Computed values

Calculations on tetragonal HfO$_{2}$ (+3% [001] uniaxial strain) with GGA-PBEsol yield a strain-induced change in total energy of 8.406 meV per atom and a uniaxial stress (tension positive) of 8.266 GPa.
With GGA-PBEsol, we obtain for Ir$_{2}$Cu (I4/mmm, tetragonal) a B$_{0}$ of 276 GPa.
With r²SCAN+rVV10, we obtain for HfCoCuSi2 (I-4m2) a volume of 13.4 Å³/atom.
Calculations on bcc Ta with GGA-PBEsol yield a ρ(300 K) of 12.5 μΩ-cm. In experiments on Ta (Im-3m), the resistivity is 13.4 μΩ cm (293 K).
With r²SCAN, we obtain for Cs$_{3}$TeO$_{4}$F (P$\bar{4}$3m, cubic) ((111) biaxial strain, ε = +1.5%) (remark: without LO-TO splitting) a highest-frequency Γ mode without LO–TO splitting of 791 cm^-1.
Calculations on LuSc$_{3}$B$_{8}$ (P6/mmm, hexagonal) with GGA-PBEsol yield a B$_{0}$ of 196 GPa.
With PET-OMat-S (machine-learned potential), we obtain for Lu$_{2}$Ni$_{2}$GeSi (P$\bar{6}$m2, hexagonal) (remark: without LO-TO splitting) a highest-frequency Γ mode without LO–TO splitting of 320 cm^-1.
Calculations on GaAl2N2As (P21) with GGA-PBEsol yield a total (electronic + ionic) dielectric constant of 14.1.